According to r²SCAN on HSE06 geometries, a Ge–Cr defect pair (Ge_Si–Crᵢ) in diamond cubic silicon (Fd3̄m) (charge +1, spin 5/2, about C2v symmetry, nucleus: Cr with 9 Si at 2.47 to 2.76 Å and 1 Ge at 2.78 Å, part of the defect and with the most spin) (remark: transition-metal guests' couplings missed their lab check; the orbital term is left out, and may be large; in a test radical the isotropic part was over 25% off the all-electron value) has an isotropic ⁵³Cr hyperfine coupling a of 8.06 MHz and an axial ⁵³Cr hyperfine coupling b (A∥ = a + 2b) of -0.07 MHz.